First-principles data

When GeSi2O6 (space group No. 21) (ε_[100] = +1%, uniaxial) is calculated with rigid-ion Morse (force field), the strain energy per atom is 0.550 meV atom⁻¹ and the uniaxial stress (tension positive) is 1.188 GPa.
We ran GFN1-xTB (tight binding) on Ni8GeSi7 (space group Cm) (+1.6% biaxial strain in the (001) plane) (remark: doubtful: it relaxed to a cell whose proportions differ from the given one's by over 8%) and found that its strain energy per atom is 1.412 meV atom⁻¹ and its mean in-plane normal stress in the tension-positive convention is 0.847 GPa.
We ran PET-OMat-S (machine-learned potential) on α-tin(II) diphosphate (space group No. 14) (-1.5% (001) biaxial strain) and found that its strain energy per atom is 1.597 meV atom⁻¹ and its mean in-plane normal stress in the tension-positive convention is -1.075 GPa.
We ran MACE-MPA-0 (machine-learned potential) on Zr2TiSiO8 (space group No. 119) (-1% (001) biaxial strain) and found that its strain energy per atom is 2.446 meV atom⁻¹ and its mean in-plane normal stress in the tension-positive convention is -3.312 GPa.
We ran AM05 on rhombohedral Bi (space group R-3m) (-3% uniaxial strain along [1-100]) and found that its strain energy per atom is 5.086 meV atom⁻¹ and its uniaxial stress (tension positive) is -1.460 GPa.
We ran DFT (PBE) on Ba3Cd2As4 (space group No. 12) (+1% biaxial (100) strain at constant perpendicular cell length) and found that its strain energy per atom is 1.658 meV atom⁻¹ and its mean in-plane normal stress in the tension-positive convention is 0.904 GPa.
When Bi4Sb2Te9 (space group C2/m) (+4.5% biaxial strain in the (001) plane) is calculated with PBE+D3(BJ), the strain energy per atom is 24.55 meV atom⁻¹ and the mean in-plane normal stress in the tension-positive convention is 2.538 GPa.
When Li8ZrO6 (space group No. 148) (shear strain of +5.4% between the [11-20] and [1-100] directions) is calculated with rigid-ion Morse (force field), the strain energy per atom is 3.539 meV atom⁻¹ and the shear stress component is 2.281 GPa.
We ran DFT (PBEsol) on theta-aluminium oxide (+0.8% (001) biaxial strain) and found that its strain energy per atom is 1.420 meV atom⁻¹ and its mean in-plane normal stress in the tension-positive convention is 3.076 GPa.
When 6H-ZnS (space group P63mc) (-1.5% uniaxial strain along [0001]) is calculated with PET-OMAD-S (machine-learned potential), the strain energy per atom is 1.660 meV atom⁻¹ and the uniaxial stress (tension positive) is -1.827 GPa.
When TiNb2CN2 (space group No. 107) (ε_[001] = +1.6%, uniaxial) is calculated with PET-OMat-S (machine-learned potential), the strain energy per atom is 3.824 meV atom⁻¹ and the uniaxial stress (tension positive) is 6.936 GPa.
We ran MACE-MPA-0 (machine-learned potential) on Ta3NbRu4 (space group I4/mmm) (+1.2% uniaxial strain along [001]) and found that its strain energy per atom is 2.258 meV atom⁻¹ and its uniaxial stress (tension positive) is 3.761 GPa.